First-principles data

Compound  Space group  Functional  Remark  Lead of parallel spins over the best other order [meV per magnetic atom]
Bi2GaRh4Mn2  Cmcm, no. 63  r²SCAN  the magnetic order is undecided  2